First-principles data

fluorinated wurtzite ZnO(10-10), with 11.9 F per nm², ligand transfer F* + BFCl2 → Cl* + BF2Cl, which hands Cl to a top Zn atom (originally bonded to 4 F and 1 O), 1.34 nm² cell
functional: r2SCAN+rVV10
remark: the surface is metastable, as it has a lower form
Cl-Zn distance at the transition state (a bond that the reaction forms): 2.41 Å
B-F distance at the transition state (a bond that the reaction forms): 1.37 Å
B-Cl distance at the transition state (a bond that the reaction breaks): 2.11 Å
F-Zn distance at the transition state (a bond that the reaction breaks): 2.43 Å
lower bound on the transition state's imaginary frequency: 66 cm-1